First-principles data

Compound & System & Method & Remark & E_ads of the unreacted molecule (negative = bound) [eV] & net reaction energy including product desorption, from separated reactants to separated products [eV] & Reaction energy from separated reactants to adsorbed products, before desorption [eV] & Energy of desorption of the gaseous product [eV] \\
\hline
H-passivated Si(001)-(2×1) with −3.0% biaxial in-plane strain & reaction SiH4(g) + H* → SiH3* + H2(g) (exchange with a surface group; the molecule's Si atom gives one of its own H atoms to the leaving group, and takes the surface's) at a surface Si atom, A = 2.22 nm² per surface cell & HSE06-D3(BJ)//r²SCAN+rVV10 & not checked against measurements & -0.21 & -0.27 & -0.34 & 0.06 \\
Si(001)-(2×1):Cl with a single Ge atom directly beneath the reaction site & reaction GeH4(g) + Cl* → H* + GeH3Cl(g) (exchange with a surface group; the two bonds swap partners) at a surface Si atom, A = 2.36 nm² per surface cell & r²SCAN+rVV10 & not checked against measurements & -0.11 & 0.26 & 0.27 & -0.01 \\